Calculated properties

## aqueous cleavage of the Si-O bond of Si(OH)3-OC2H5 (a cluster model of deposited SiO2) by water (helped by H3PO4), 3 added explicit waters, c(etchant) = 1 mol/L, along the associative path
r²SCAN-D4/SMD//B3LYP-D4 results
remark: this method missed its lab check; the change with temperature is unreliable
log10 of the Eyring rate constant per bond (s⁻¹) at 80 °C and 1 M etchant: 2.1
log10 of the Eyring rate constant per bond (s⁻¹) at 160 °C and 1 M etchant: 2.0

## H2F3⁻-mediated cleavage of the Si-O bond of Si(OH)F2-OH in water, 3 added explicit waters, c(etchant) = 1 mol/L, along the associative path
r²SCAN-D4/SMD//B3LYP-D4 results
remark: this method missed its lab check; the change with temperature is unreliable
log10 of the Eyring rate constant per bond (s⁻¹) at 80 °C and 1 M etchant: 8.5

## water-induced Ge–O bond scission in aqueous Ge(SiH3)3-OH (a molecular model of SiGe), in neat water with 3 additional explicit waters, direct route without adduct formation
LC-ωPBE-D3(BJ)/SMD//B3LYP-D4 results
remark: this method missed its lab check; the change with temperature is unreliable
log10 of the per-bond transition state theory rate in s⁻¹ at 80 °C in pure H2O: -4.6
log10 of the per-bond transition state theory rate in s⁻¹ at 160 °C in pure H2O: -2.9

## aqueous W-O scission with HF as the etching species (WO2(OH)-OWO2OH cluster for WO3), plus 4 explicit H2O, etchant conc. 1 M, route beginning with attachment of the incoming group to the metal
PBE0-D3(BJ)/SMD//B3LYP-D4 results
remark: this method missed its lab check; the change with temperature is unreliable; the metal has fewer neighbors than in many solids, so may react far more easily than its film; the metal may hold too few waters; ωB97M-V's barriers on metals are below measured ones; forms with a further bridge, which can be much lower, were left out
log10 of the Eyring rate constant per bond (s⁻¹) at 80 °C and 1 M etchant: 5.3

## aqueous cleavage of the Si-C bond of SiF3-CH2SiH3 (a cluster model of SiC or SiCO) by OH⁻ with N(CH3)4⁺, 3 additional explicit water molecules, 1 M preassociated etchant, associative pathway
ωB97M-V/C-PCM//B3LYP-D4 results
remark: this method missed its lab check; the change with temperature is unreliable
log10(k_Eyring/s⁻¹) per bond at 80 °C with 1 mol/L pre-associated etchant: -7.5

## the aqueous cleavage of the Y-O bond of Y(OH)2(H2O)-OSi(OH)3 (a cluster model of a silicate of Y) by acid hydrolysis with H3O⁺, 3 further explicit waters, etchant at 1 mol/L, hydrolysis
r²SCAN-D4/SMD//B3LYP-D4 results
remark: this method missed its lab check; the change with temperature is unreliable; the metal has fewer neighbors than in many solids, so may react far more easily than its film; the metal may hold too few waters; ωB97M-V's barriers on metals are below measured ones; forms with a further bridge, which can be much lower, were left out
log10 of the Eyring rate constant per bond (s⁻¹) at 80 °C and 1 M etchant: 5.9
log10 of the Eyring rate constant per bond (s⁻¹) at 160 °C and 1 M etchant: 7.0

## Si(SiH3)(OH)2-H + HF2⁻ + NH4⁺ (aq), Si-H bond cleavage (Si cluster), 3 additional explicit water molecules, 1 M preassociated etchant, associative pathway
r²SCAN-D4/SMD//B3LYP-D4 results
remark: this method missed its lab check; the change with temperature is unreliable
log10(k_Eyring/s⁻¹) per bond at 80 °C with 1 mol/L pre-associated etchant: 4.5

## aqueous-phase scission of the silicon–oxygen bond in Si(OH)3-OSi(OH)2F (a molecular model for SiO2) by the OH⁻ ion, 3 added explicit waters, c(etchant) = 1 mol/L, along the associative path
PBE0-D3(BJ)/SMD//B3LYP-D4 results
remark: this method missed its lab check; the change with temperature is unreliable
log10 of the Eyring rate constant per bond (s⁻¹) at 80 °C and 1 M etchant: 2.4

## Si–N bond cleavage by F⁻ in the silicon nitride cluster model Si(NH2)3-NH2 in aqueous solution, 6 added explicit waters, c(etchant) = 1 mol/L, along the associative path
ωB97M-V/C-PCM//B3LYP-D4 results
remark: this method missed its lab check; the change with temperature is unreliable; ωB97M-V's Si-N barriers are far below those from measured etch rates
log10 of the Eyring rate constant per bond (s⁻¹) at 80 °C and 1 M etchant: 2.4

## aqueous-phase scission of the molybdenum–oxygen bond in MoO2(OH)-OMoO2OH (a molecular model for MoO3) by the H2PO4⁻ ion, plus 3 explicit H2O, etchant conc. 1 M, route beginning with attachment of the incoming group to the metal
PBE0-D3(BJ)/SMD//B3LYP-D4 results
remark: this method missed its lab check; the change with temperature is unreliable; the metal has fewer neighbors than in many solids, so may react far more easily than its film; the metal may hold too few waters; ωB97M-V's barriers on metals are below measured ones; forms with a further bridge, which can be much lower, were left out
log10 of the Eyring rate constant per bond (s⁻¹) at 80 °C and 1 M etchant: 6.7
log10 of the Eyring rate constant per bond (s⁻¹) at 160 °C and 1 M etchant: 7.8

## the aqueous cleavage of the Si-H bond of Si(GeH3)3-H (a cluster model of SiGe) by OH⁻ with N(CH3)4⁺, 3 further explicit waters, etchant at 1 mol/L, its parts already together, associative path
LC-ωPBE-D3(BJ)/SMD//B3LYP-D4 results
remark: this method missed its lab check; the change with temperature is unreliable
log10(k_Eyring/s⁻¹) per bond at 80 °C with 1 mol/L pre-associated etchant: -0.6

## aqueous cleavage of the Si-Si bond of Si(OH)-Si at a corner of a ten-atom cage cut from silicon and capped with H, as on a (111) face (a cluster model of silicon) by water (helped by NH3), with 3 extra water molecules treated explicitly, 1 mol L⁻¹ etchant, direct pathway involving no adduct
ωB97M-V/C-PCM//B3LYP-D4 results
remark: this method missed its lab check; the change with temperature is unreliable
log10 of the Eyring rate constant per bond (s⁻¹) at 80 °C and 1 M etchant: 2.4